Computed values

TiSnS4 [P3m1] by MACE-MPA-0+D3(BJ) (machine-learned potential) → G_Hill 25.79 GPa, VRH-averaged elastic modulus E 65.13 GPa, C11 139.6 GPa, C12 39.60 GPa, C13 14.42 GPa, C33 51.85 GPa
Ba3CaCl8 [Pm-3m] by PET-MAD-S 1.6+D3(BJ) (machine-learned potential) → G_Hill 12.49 GPa, VRH-averaged elastic modulus E 33.68 GPa, C11 65.73 GPa, C12 22.76 GPa, C44 8.54 GPa, polycrystalline Poisson's ratio ν (Hill average) 0.349
gallium nitride (GaN) [P6_3/mmc, #194], at 10 gigapascals by PBEsol → G_Hill 99.40 GPa, VRH-averaged elastic modulus E 259.4 GPa, C11 420.4 GPa, C12 238.2 GPa, C13 144.3 GPa [expt.: GaN (P63mc) at ambient pressure: shear modulus = 118 GPa; GaN (hexagonal, P63mc) at ambient pressure: Young's modulus = 305 GPa (Voigt average of measured single-crystal stiffnesses)]
WRu3O8 [R-3] by MACE-MPA-0 (machine-learned potential) → G_Hill 111.9 GPa, VRH-averaged elastic modulus E 294.2 GPa, C11 436.2 GPa, C12 193.4 GPa, C13 203.2 GPa, C33 332.7 GPa
HfZrTaO6 [P3m1, #156] by MACE-MPA-0 (machine-learned potential) → G_Hill 91.99 GPa, VRH-averaged elastic modulus E 247.4 GPa, C11 387.4 GPa, C12 178.7 GPa, C13 233.6 GPa, C33 326.6 GPa
Cu2CdZnO4 [Pm, #6] by MACE-MPA-0 (machine-learned potential) → G_Hill 18.54 GPa, VRH-averaged elastic modulus E 52.61 GPa
Al2AsSb [P-4m2] by r2SCAN → G_Hill 37.87 GPa, VRH-averaged elastic modulus E 94.96 GPa, C11 122.0 GPa, C12 24.20 GPa, C13 46.71 GPa
yttrium hexaboride (YB6) [Pm-3m, #221] by MACE-MPA-0 (machine-learned potential) → G_Hill 50.34 GPa, VRH-averaged elastic modulus E 137.3 GPa, C11 369.3 GPa, C12 67.36 GPa, C44 18.84 GPa [expt.: Young's modulus = 383 GPa]